According to rSCAN, intermetallic Pd3Zn2In (P4/mmm) (remark: doubtful: it includes the strain energy of another functional's geometry) has an enthalpy of formation of -0.6 eV per atom.
According to PBEsol, the rubidium cobalt sulfide RbCoS2 (R-3m) has an enthalpy of formation of -0.7 eV per atom.
At the r2SCAN+D3(BJ)-ATM level, C4H12F4O2S2Sn2 (P-1) (P = 4.5 GPa) shows a calculated min. direct gap of 4.299 eV.
According to r2SCAN+D3(BJ), C2H6Br5SeTa (Cmc2_1) (lattice fixed to that of C2H6Cl5SeTa) has an average nearest-neighbor distance of 1.689 Å and an avg. 1NN shell distance (Br site) of 2.454 Å.
At the LDA (VWN) level, intermetallic Ni3In2Bi (P6/mmm) shows a density of states within about 0.2 eV of the Fermi energy of 0.721 states/eV per atom.
According to r2SCAN, intermetallic TiWRu3Co3 (P-4m2) ((100)-plane biaxial strain: +1%) has a volume per atom of 13 Å³/atom.
According to r2SCAN, ScTlTe2O8 (P-3m1) has an enthalpy of formation of -1.5 eV per atom.
According to rVV10, CBr2S4 (Pna21) has an average electron effective mass of 0.52 m₀.
At the r2SCAN+D4 level, the indium gallium sulfide InGa3S4 (R3m) shows an average electron effective mass of 0.21 m₀.
At the LDA level, ScSbTe3 (Cmc21) shows an average electron effective mass of 0.28 m₀.
At the PET-OMAD-S (machine-learned potential) level, HgGeSe (Pmn21) shows a volume per atom of 25 Å³/atom.
According to PBEsol, Ta4Nb3 (I4/mmm) has an enthalpy of formation of 0.0 eV per atom.
At the r2SCAN+D3(BJ) level, the tantalum tungsten platinum selenide Ta2WPtSe8 (P-6m2) shows a density of states within about 0.4 eV of the Fermi energy of 0.512 states/eV per atom.
At the rVV10 level, C12O12Ru4S4 (I-43m) (P = 1.5 GPa) (remark: without LO-TO splitting) shows a maximum zone-center phonon frequency (no LO-TO splitting) of 2071 cm-1.
At the LAK level, Lu2AlNbO7 (Cm) (-0.8% biaxial strain in the (001) plane) (remark: doubtful) shows a hole effective mass m_h* harmonically averaged over directions of 3.262 m₀.
At the PBEsol level, intermetallic SrCaAu2Pb2 (P-3m1) (lattice fixed to that of SrCaAu2Sn2) shows a density of states within about 0.2 eV of the Fermi energy of 0.304 states/eV per atom.
According to r2SCAN, CaBeAsH (P3m1) (lattice fixed to that of CaBePH) has a bulk modulus B of 89 GPa.
At the r2SCAN+rVV10 level, Ba2SrY3Ag3Sn3 (Imm2) ((100)-plane biaxial strain: +2%) shows a density of states within about 0.4 eV of the Fermi energy of 0.516 states/eV per atom, a strain energy per atom of 4.781 meV per atom and a mean in-plane stress σ_∥ (positive = tensile) of 1.310 GPa.
According to PBEsol, intermetallic Cu3InSn3Bi (Pmm2) (remark: doubtful: the k-mesh, or the interpolation on it, may be too coarse) has a density of states within about 0.2 eV of the Fermi energy of 0.365 states/eV per atom.
At the vdW-DF2 level, CaCoNiSiGe (P4mm) shows a volume per atom of 17 Å³/atom.
At the HSE06 level, intermetallic IrCoCu2Al6 (P-3m1) (P-3m1 ordering, 33% unlike pairs) (remark: doubtful: it includes the strain energy of another functional's geometry) shows an enthalpy of formation of -0.5 eV per atom.
According to TM, intermetallic Rh3Ni (R-3m) (lattice fixed to that of Co3Ni) has a magnetic moment of 0.1 μ_B/atom.
At the LDA level, Sc2Rh4ZnAl (R-3m) (remark: doubtful: it includes the strain energy of another functional's geometry) shows an enthalpy of formation of -0.9 eV per atom.
At the TASK level, In3AlGa2P3Sb3 (P31m) shows an average electron effective mass of 0.13 m₀.